Simulation summary

| Formula | Symmetry | Functional | Result |
|---|---|---|---|
| monoclinic C₂GdKO₆ | C2/c, no. 15 | r2SCAN shifted to the HSE06 gap | refractive index at 589 nm at 25° to the c axis 1.57; refractive index n at 46° from [100] (λ = 589 nm) 1.69; n (E ∥ b, λ = 589 nm) 1.69 |
| triclinic C₂₀H₈CoN₆S₈ | P1̄, no. 2 | r2SCAN+rVV10 shifted to the HSE06 gap | real part of the refractive index at 589 nm with the electric field 34° off the b axis 1.66; refractive index n at 21° from [100] (λ = 589 nm) 2.53; refractive index at 589 nm at 25° to the c axis 2.94 |
| GdCo3O6 | C2/m | r2SCAN+U shifted to the HSE06 gap | index of refraction at 589 nm for light polarized perpendicular to the ab-plane 2.23; real part of the refractive index for E ∥ a at 589 nm 2.35; n (E ∥ b, λ = 589 nm) 2.35 |
| trigonal F₆NaPuRb | P3̄1c, no. 163 | r2SCAN shifted to the HSE06 gap | ordinary refractive index at 589 nm 1.42; c-axis refractive index at 589 nm 1.39 |